Simulation summary

[DFT (PBEsol)] Al2BGaN4 (I-4): incompressibility = 231 GPa
[BEEF-vdW] As3Cd3Ga3S2Se (Cm): V/N = 25.8 Å³ per atom
[PET-OMat-S (machine-learned potential)] Al2In2NSb3 (Pmm2): incompressibility = 50 GPa
[r2SCAN meta-GGA] Ca2PtZn (Amm2): electronic density of states near the Fermi level (within about 0.2 eV) = 0.526 states/eV per atom, average v_F = 4.805 10⁵ m/s, direction-averaged ω_p = 4.312 eV, ρ_0λ averaged over transport directions = 16.46 10⁻¹⁶ Ω m²